With HSE06, we obtain for tetragonal perovskite rubidium tantalate a calculated band gap of 3.43 eV.